amorphous oxide with a metal composition of In:Ga:Zn = 4:2:3, O atom (bonded to 2 In and 1 Zn; to 2 In and 2 Zn without the defect; 2.73 Å from the defect) at an O vacancy (charge 0; the missing O was bonded to 3 In; nearest metals In at 1.5 Å, In at 2.1 Å, In at 2.5 Å, Zn at 2.8 Å and Zn at 3.3 Å) by DFT (r2SCAN) (remark: such values missed their lab check; a learned potential made the glass) => ¹⁷O quadrupole coupling constant (C_Q) 3.63 MHz, asymmetry parameter η of the electric field gradient tensor 0.74
C vacancy with 3 N in place of 3 Si beside it near the interface of SiO2 on the polar faces of 4H-SiC, 3.8 Å deep in 4H-SiC, interface 1, Si-face (0001) 4H-SiC/SiO₂ by hybrid DFT (HSE06) (remark: one site in one model; a broken-symmetry spin state) => net magnetic moment (spin only) in charge state +2 1 μ_B, largest atomic Hirshfeld spin population, on C, charge state +2 0.47 μ_B